Calculated properties

| Compound | Space group | System | Method | Remark | Result |
|---|---|---|---|---|---|
| La2MnRh4Ge3 | P-4m2 | - | r²SCAN | not the ground state | mean density of states in a window of roughly ±0.4 eV centred on E<sub>F</sub> 0.551 states/eV per atom; degree of spin polarisation around E<sub>F</sub> -4.51 %; max. atomic spin moment m<sub>s</sub> 3.988 μ_B |
| AlC<sub>2</sub>OTi<sub>4</sub> | Amm2, no. 38 | - | r2SCAN+rVV10 | - | mean density of states in a window of roughly ±0.4 eV centred on E<sub>F</sub> 0.342 states/eV per atom |
| Co<sub>4</sub>N | Pm-3m, no. 221 | phosphorus-for-nitrogen substitution, 1 in 8 | LDA | - | mean density of states in a window of roughly ±0.4 eV centred on E<sub>F</sub> 1.294 states/eV per atom; degree of spin polarisation around E<sub>F</sub> -63.21 %; net spin magnetic moment per cell 45.7 μ_B; max. atomic spin moment m<sub>s</sub> 1.903 μ_B |
| CoRu<sub>5</sub> | P-3m1, no. 164 | silver-for-ruthenium substitution (site 5 of 5), 2.5% Ag | PBEsol | - | mean density of states in a window of roughly ±0.4 eV centred on E<sub>F</sub> 0.958 states/eV per atom; degree of spin polarisation around E<sub>F</sub> -3.96 %; max. atomic spin moment m<sub>s</sub> 1.178 μ_B |